First-principles data

Compound	Symmetry	System	Functional	Remark	ω_max(Γ) [cm-1]
ordered Ge2.5Si0.5N4	F-43m	+1.5% equibiaxial strain in (111)	r²SCAN	without LO-TO splitting	850
GaCuZr	F-43m	-	vdW-DF-cx	without LO-TO splitting	241